r2SCAN with spin–orbit coupling gives holes in the valence band of AgAlTeSe (space group Cc, #9) a (S²σ/τ)_max at T = 300 K of 14 ×10¹⁰ W/(m K² s), a (S²σ/τ)_max at T = 600 K of 27 ×10¹⁰ W/(m K² s) and a (S²σ/τ)_max at T = 900 K of 33 ×10¹⁰ W/(m K² s).